DFT results

With DFT-HSE06, we obtain for Li3Ca3Zn5Sn (Imm2, #44) a formation energy from the elements of -0.17 eV per atom. Calculations on TiTa4C4 (I4/m, #87) with DFT-PBEsol yield a formation energy from the elements of -0.76 eV per atom. With r2SCAN+rVV10, we obtain for Ti2Te3Se3 (Pm, #6) (remark: doubtful: it includes the strain energy of another functional's geometry) a formation energy from the elements of -0.76 eV per atom. With DFT-HSE06, we obtain for Ca2Rh2Sb (C2/c, #15) (remark: doubtful: it includes the strain energy of another functional's geometry) a formation energy from the elements of -0.83 eV per atom. Calculations on TaMo2Se6 (Cm, #8) with HSE06+D3(BJ) (remark: doubtful: it includes the strain energy of another functional's geometry) yield a formation energy from the elements of -0.79 eV per atom. With DFT-PBEsol, we obtain for Mg2Al3GaO8 (R-3m) a formation energy from the elements of -2.88 eV per atom. Calculations on Ti4NiGe3 (I4/mcm) with PET-OMat-S (machine-learned potential) yield a formation energy from the elements of -0.63 eV per atom. Calculations on Ca2Pd3Sb (P63/mmc) with r2SCAN+SOC (remark: doubtful: it includes the strain energy of another functional's geometry) yield a formation energy from the elements of -0.83 eV per atom. Calculations on FrCuF3 (I4/mcm, #140) with DFT-PBEsol yield a formation energy from the elements of -2.02 eV per atom. Calculations on Ag2In3 (C2/m, #12) with r2SCAN+rVV10 (remark: doubtful: it includes the strain energy of another functional's geometry) yield a formation energy from the elements of 0.00 eV per atom. Calculations on CoNi2Te2 (Ibam, #72) with DFT (LDA) (remark: doubtful: it includes the strain energy of another functional's geometry) yield a formation energy from the elements of 0.00 eV per atom. With r2SCAN+D3(BJ)-ATM, we obtain for NbSn2Se3S3 (Cm, #8) a formation energy from the elements of -0.67 eV per atom. With DFT-HSE06, we obtain for Cs2CuAgO2 (Fmmm, #69) a formation energy from the elements of -0.86 eV per atom. With DFT-r2SCAN, we obtain for Cs3Cl2Br (P-3m1, #164) a formation energy from the elements of -2.20 eV per atom. Calculations on BaCu2O2 (I41/amd, #141) with PBEsol+D3(BJ) yield a formation energy from the elements of -1.39 eV per atom. With r2SCAN+D3(BJ), we obtain for Mg3BeC2 (Pn-3m, #224) a formation energy from the elements of 0.24 eV per atom. With SOGGA, we obtain for Pd2Pt2SiGe (Imma, #74) a formation energy from the elements of -0.60 eV per atom. Calculations on Ta2Mo4RuIr (Pmmm, #47) with optB88-vdW (remark: doubtful: it includes the strain energy of another functional's geometry) yield a formation energy from the elements of -0.13 eV per atom. Calculations on TiPtS3O (Cm, #8) with DFT-PBEsol yield a formation energy from the elements of -0.89 eV per atom. Calculations on Cs4BaCaCl4IBr3 (Amm2, #38) with DFT-PBEsol yield a formation energy from the elements of -2.14 eV per atom. Calculations on Pb4S3Se (Pmmn, #59) with DFT-HSE06 yield a formation energy from the elements of -0.56 eV per atom. Calculations on AgInSn (F-43m, #216) with DFT-r2SCAN yield a formation energy from the elements of 0.02 eV per atom. Calculations on ZrAg2 (I4/mmm, #139) with TM (remark: doubtful: it includes the strain energy of another functional's geometry) yield a formation energy from the elements of -0.04 eV per atom. Calculations on BiInSe3 (Pnma, #62) with DFT-r2SCAN yield a formation energy from the elements of -0.55 eV per atom.